Simulation summary

HSE06 run on α-GaN, (Vac(Ga) + F(i)) complex, charge +1, spin 3/2, about C3v symmetry, nucleus: Ga with 4 N at 1.94 to 1.98 Å, 4.94 Å from the atom with the most spin (remark: a state with opposed spins is lower; the ground state is unsure; the isotropic part lacks core polarization) finished: isotropic ⁶⁹Ga hyperfine coupling a = -2.88 MHz, axial ⁶⁹Ga hyperfine coupling b (A∥ = a + 2b) = 0.33 MHz